aqueous species RhCl2(H2O)4⁺, octahedral, singlet | ωB97M-V/SMD//B3LYP-D4 with no outer waters | highest occupied MO energy: -10.165 eV | lowest unoccupied molecular orbital (LUMO) energy (state may be diffuse): -0.680 eV | solvation free energy (continuum model): -364.3 kJ/mol | total dipole moment (COM origin): 11.55 D
[SiF3(OH)3]2- in aqueous media, octahedral, singlet | ωB97M-V/SMD//B3LYP-D4 with no outer waters | highest occupied MO energy: -9.761 eV | lowest unoccupied molecular orbital (LUMO) energy (state may be diffuse): 0.957 eV | solvation free energy (continuum model): -929.2 kJ/mol | total dipole moment (COM origin): 3.35 D
aqueous species Mg(HO2)(H2O)5⁺, octahedral, singlet, ligand bound by 1 O, protonated at O; ligand, in any protonation state: peroxide | ωB97M-V/SMD//B3LYP-D4 with no outer waters | highest occupied MO energy: -9.200 eV | lowest unoccupied molecular orbital (LUMO) energy (state may be diffuse): 0.483 eV | solvation free energy (continuum model): -356.3 kJ/mol | total dipole moment (COM origin): 8.72 D
aqueous species Ni(C3H5O3)(H2O)4⁺, octahedral, triplet, ligand bound by 1 alcohol OH and 1 carboxyl O, protonated at coordinated alcohol O; ligand, in any protonation state: L-lactate | ωB97M-V/SMD//B3LYP-D4 with no outer waters | highest occupied MO energy: -10.077 eV | lowest unoccupied molecular orbital (LUMO) energy (state may be diffuse): 0.495 eV | solvation free energy (continuum model): -415.0 kJ/mol | total dipole moment (COM origin): 17.96 D
aqueous species Ce(HPO4)(H2O)8⁺, tricapped trigonal prismatic, doublet, ligand bound by 1 phosphoryl O, protonated at phosphoryl O; ligand, in any protonation state: phosphate | ωB97M-V/SMD//B3LYP-D4 with no outer waters | highest occupied MO energy: -8.928 eV | lowest unoccupied molecular orbital (LUMO) energy (state may be diffuse): 0.302 eV | solvation free energy (continuum model): -563.8 kJ/mol | total dipole moment (COM origin): 28.54 D
[SnF3(OH)]2- in aqueous media, seesaw, singlet | ωB97M-V/SMD//B3LYP-D4 with no outer waters | highest occupied MO energy: -8.021 eV | lowest unoccupied molecular orbital (LUMO) energy (state may be diffuse): 1.187 eV | solvation free energy (continuum model): -884.7 kJ/mol | total dipole moment (COM origin): 5.88 D
aqueous species Ga(H2P2O7)(H2O)4⁺, octahedral, singlet, ligand bound by 2 phosphoryl O, protonated at phosphoryl O ×2; ligand, in any protonation state: pyrophosphate | ωB97M-V/SMD//B3LYP-D4 with no outer waters | highest occupied MO energy: -11.085 eV | lowest unoccupied molecular orbital (LUMO) energy (state may be diffuse): 0.283 eV | solvation free energy (continuum model): -545.6 kJ/mol | total dipole moment (COM origin): 28.50 D
[Fe(HS)(H2O)5]2+ (solvent: water), octahedral, sextet; ligand, in any protonation state: sulfide | ωB97M-V/SMD//B3LYP-D4 with no outer waters | highest occupied MO energy: -9.745 eV | lowest unoccupied molecular orbital (LUMO) energy (state may be diffuse): -2.314 eV | solvation free energy (continuum model): -928.5 kJ/mol | total dipole moment (COM origin): 13.79 D
aqueous species In(C3H5NO2S)(H2O)4⁺, distorted octahedral, singlet, ligand bound by 1 amine N and 1 thiol S; ligand, in any protonation state: L-cysteinate | ωB97M-V/SMD//B3LYP-D4 with no outer waters | highest occupied MO energy: -8.850 eV | lowest unoccupied molecular orbital (LUMO) energy (state may be diffuse): 0.090 eV | solvation free energy (continuum model): -511.9 kJ/mol | total dipole moment (COM origin): 27.61 D
Pt(OH)3(H2O)⁻ (aq), square planar, singlet | ωB97M-V/SMD//B3LYP-D4 with no outer waters | highest occupied MO energy: -8.233 eV | lowest unoccupied molecular orbital (LUMO) energy (state may be diffuse): 0.882 eV | solvation free energy (continuum model): -353.9 kJ/mol | total dipole moment (COM origin): 8.00 D
NbOCl(OH)3(H2O)⁻ (aq), distorted octahedral, singlet | ωB97M-V/SMD//B3LYP-D4 with no outer waters | highest occupied MO energy: -9.646 eV | lowest unoccupied molecular orbital (LUMO) energy (state may be diffuse): 0.699 eV | solvation free energy (continuum model): -296.6 kJ/mol | total dipole moment (COM origin): 7.41 D
aqueous [IrCl4(H2O)2], octahedral, doublet | ωB97M-V/SMD//B3LYP-D4 with no outer waters | highest occupied MO energy: -9.845 eV | lowest unoccupied molecular orbital (LUMO) energy (state may be diffuse): -3.166 eV | solvation free energy (continuum model): -111.6 kJ/mol | total dipole μ_tot: 10.54 D